Within r²SCAN, the (0001) surface of Dy5Mo(BO3)6 [P-3] (on: cation) (remark: with the H2O split) is found to have an adsorption energy of H2O on a metal or metalloid ion of -1.44 eV and an adsorption energy of H2O on a metal or metalloid ion less that of NH3 of -0.17 eV.